A neutral Pd vacancy (site 3 of 3) in Pd2Au3Cu in C2/m (36-atom cell, from the pure elements) was studied in r2SCAN, where its formation energy E_f equals 0.91 eV.
Neutral V_Pt (next to 2 Fe, 7 Ni and 3 Pt) in Fe₂Pt₅Ni₅ in C2/m (pure-element reservoirs, 36-atom supercell) was studied in PBEsol, where its formation energy E_f equals 1.98 eV.
Neutral Fe_Ir in FeIr₄ZnGa₂ in P4/mmm (pure-element reservoirs, 32-atom supercell) was studied in PBEsol, where its formation energy E_f equals 0.39 eV.
A neutral Cu interstitial in NbTeBr3 in P2/c (40-atom cell, from the pure elements) was studied in PET-OMat-S+D3(BJ) (machine-learned potential), where its formation energy E_f equals 0.59 eV.
Neutral Liᵢ in BaSrAl₄O₈ in Imm2 (pure-element reservoirs, 28-atom supercell) was studied in r2SCAN+D4 (remark: doubtful: it includes the strain energy of another functional's geometry), where its formation energy E_f equals 1.74 eV.
A neutral Ni vacancy in Sc2Ni3Si in P63/mmc (36-atom cell, from the pure elements) was studied in HSE06 (remark: doubtful: it includes the strain energy of another functional's geometry), where its formation energy E_f equals 2.51 eV.
Neutral V_Ag in Mg₂Y₃Ag in P4/mmm (pure-element reservoirs, 24-atom supercell) was studied in PBEsol, where its formation energy E_f equals 1.59 eV.
Neutral Te_Se in a sheet of W₂SeTe₃ (pure-element reservoirs, 36-atom supercell) was studied in N12 (remark: doubtful: it includes the strain energy of another functional's geometry), where its formation energy E_f equals 0.46 eV.
Within HSE06, neutral V_O (site 2 of 8) in Mg₅Zn₃O₈ in Pm (pure-element reservoirs, 32-atom supercell) (remark: doubtful: it includes the strain energy of another functional's geometry) is found to have a formation energy E_f of 5.53 eV.
Within PBEsol, a neutral Nb vacancy (site 2 of 3) in SrNb7O9 in P4/mmm (34-atom cell, from the pure elements) is found to have a formation energy E_f of 3.10 eV.
Within PET-MAD-S 1.6 (machine-learned potential), neutral Csᵢ in Cs₄Ag₂PBi in Amm2 (pure-element reservoirs, 32-atom supercell) is found to have a formation energy E_f of 1.20 eV.
Within PBEsol, neutral V_Ni in TiPdNiAl in F4̄3m (pure-element reservoirs, 32-atom supercell) is found to have a formation energy E_f of 1.31 eV.
Neutral Srᵢ in SrCa₈Pd₆ in R3̄ (pure-element reservoirs, 30-atom supercell) was studied in PET-OMat-S (machine-learned potential), where its formation energy E_f equals 0.55 eV.
Within WC, neutral V_Te in Ti₃Te in Pm3̄n (32-atom simulation cell, Ti-rich chemical potentials) (remark: doubtful: it includes the strain energy of another functional's geometry) is found to have a formation energy E_f of 3.11 eV.
Neutral V_Au (site 2 of 2) in PdAu₂In in I4̄m2 (pure-element reservoirs, 32-atom supercell) was studied in r2SCAN+SOC (remark: doubtful: it includes the strain energy of another functional's geometry), where its formation energy E_f equals 0.39 eV.
A neutral Co vacancy (4-fold site) in Zr4Co7Ge6 in Im-3m (34-atom cell, from the pure elements) was studied in MS0 (remark: doubtful: it includes the strain energy of another functional's geometry), where its formation energy E_f equals 1.76 eV.